LC-ωPBE-D3(BJ)/SMD//B3LYP-D4 run on the aqueous cleavage of the Si-Si bond of Si(SiH3)2(OH)-SiH3 (a cluster model of silicon) by OH⁻, no further explicit waters, etchant at 1 mol/L, associative path (remark: this method missed its lab check; the change with temperature is unreliable; with so few waters the barrier may be far off) finished: log10 of the pseudo-first-order Eyring rate constant per bond in s⁻¹ at 80 °C and 1 mol/L etchant = 3.5
LC-ωPBE-D3(BJ)/SMD//B3LYP-D4 run on F⁻-induced Si–O bond scission in the SiO2 model cluster Si(OSiH3)(OH)2-OSiH3 in water, A-type (associative) path, +1 explicit H2O, 1 M etchant (remark: this method missed its lab check; the change with temperature is unreliable; with so few waters the barrier may be far off) finished: log10 of the pseudo-first-order Eyring rate constant per bond in s⁻¹ at 80 °C and 1 mol/L etchant = 4.7
PBE0-D3(BJ)/SMD//B3LYP-D4 run on rupture of the silicon–oxygen bond of the low-k organosilicate model compound Si(CH3)(OH)2-OSiH3 by HF in an aqueous medium, without additional explicit water molecules, etchant 1 mol L⁻¹, associative route (remark: this method missed its lab check; the change with temperature is unreliable) finished: log10 of the pseudo-first-order Eyring rate constant per bond in s⁻¹ at 80 °C and 1 mol/L etchant = -2.8
ωB97M-V/C-PCM//B3LYP-D4 run on Sc–N bond cleavage in Sc(OH)F(H2O)-NHSc(OH)2(H2O) (a cluster model of ScN) by HF together with H3O⁺ in aqueous solution, pathway with the new ligand coordinating to the metal first, 3 additional explicit waters, preformed etchant complex at 1 mol/L (remark: this method missed its lab check; the change with temperature is unreliable; the metal has fewer neighbors than in many solids, so may react far more easily than its film; the metal may hold too few waters; ωB97M-V's barriers on metals are below measured ones; forms with a further bridge, which can be much lower, were left out) finished: base-10 logarithm of the per-bond Eyring rate in s⁻¹ at 80 °C and a pre-associated etchant concentration of 1 mol L⁻¹ = 2.9
LC-ωPBE-D3(BJ)/SMD//B3LYP-D4 run on the aqueous cleavage of the Si-H bond of Si(OH)3-H by NH2O⁻, 3 further explicit waters, etchant at 1 mol/L, associative path (remark: this method missed its lab check; the change with temperature is unreliable) finished: log10 of the pseudo-first-order Eyring rate constant per bond in s⁻¹ at 80 °C and 1 mol/L etchant = 2.5
LC-ωPBE-D3(BJ)/SMD//B3LYP-D4 run on aqueous SiH(GeH3)(OH)-GeH3 + NH2O⁻ reaction (Si–Ge cleavage, SiGe cluster model), 1 M etchant, 3 more waters treated explicitly, associative channel (remark: this method missed its lab check; the change with temperature is unreliable; ωB97M-V's barriers for Ge and SiGe are far above those from measured etch rates) finished: log10 of the pseudo-first-order Eyring rate constant per bond in s⁻¹ at 80 °C and 1 mol/L etchant = 6.7
LC-ωPBE-D3(BJ)/SMD//B3LYP-D4 run on aqueous Ge(SiH3)(OH)2-SiH3 + OH⁻ reaction (Ge–Si cleavage, SiGe cluster model), A-type (associative) path, +1 explicit H2O, 1 M etchant (remark: this method missed its lab check; the change with temperature is unreliable; with so few waters the barrier may be far off; ωB97M-V's barriers for Ge and SiGe are far above those from measured etch rates) finished: log10 of the pseudo-first-order Eyring rate constant per bond in s⁻¹ at 80 °C and 1 mol/L etchant = 2.1
ωB97M-V/C-PCM//B3LYP-D4 run on neutral hydrolysis of the Ge–N bond of GeF3-NH2 (a model cluster for the oxidized germanium nitride surface) in water, in neat water with 3 additional explicit waters, associative route (remark: this method missed its lab check; the change with temperature is unreliable) finished: log10 of the reaction rate per bond in 1/s from the Eyring equation for pure water at 80 °C = 0.3, log10 of the reaction rate per bond in 1/s from the Eyring equation for pure water at 160 °C = 2.6
r2SCAN-D4/SMD//B3LYP-D4 run on aqueous oxidation of the Si-Si bond of SiH(OSiH3)2-SiH3 (a cluster model of silicon's native oxide) by HO2⁻, stepwise oxidative pathway, 1 M etchant, 3 added explicit waters (remark: this method missed its lab check; the change with temperature is unreliable) finished: log10 of the pseudo-first-order Eyring rate constant per bond in s⁻¹ at 80 °C and 1 mol/L etchant = 9.1
PBE0-D3(BJ)/SMD//B3LYP-D4 run on the aqueous cleavage of the B-O bond of B(OH)2-OSi(OH)3 (a cluster model of borosilicate glass) by H3PO4, 6 further explicit waters, etchant at 1 mol/L, associative path (remark: this method missed its lab check; the change with temperature is unreliable) finished: log10 of the pseudo-first-order Eyring rate constant per bond in s⁻¹ at 80 °C and 1 mol/L etchant = 2.8, log10 of the pseudo-first-order Eyring rate constant per bond in s⁻¹ at 160 °C and 1 mol/L etchant = 2.7
r2SCAN-D4/SMD//B3LYP-D4 run on oxidative attack of aqueous H2O2, together with NH3, on the Si–Ge bond of the SiGe model cluster Si(GeH3)3-GeH3, multi-step oxidation pathway, 3 extra explicit waters, 1 mol L⁻¹ pre-associated etchant (remark: this method missed its lab check; the change with temperature is unreliable; ωB97M-V's barriers for Ge and SiGe are far above those from measured etch rates) finished: base-10 logarithm of the per-bond Eyring rate in s⁻¹ at 80 °C and a pre-associated etchant concentration of 1 mol L⁻¹ = 2.1
r2SCAN-D4/SMD//B3LYP-D4 run on Si-Si bond cleavage in Si(SiH3)3-SiH3 (a cluster model of silicon) by NH2O⁻ in aqueous solution, 1 M etchant, 3 more waters treated explicitly, associative channel (remark: this method missed its lab check; the change with temperature is unreliable) finished: log10 of the pseudo-first-order Eyring rate constant per bond in s⁻¹ at 80 °C and 1 mol/L etchant = -2.3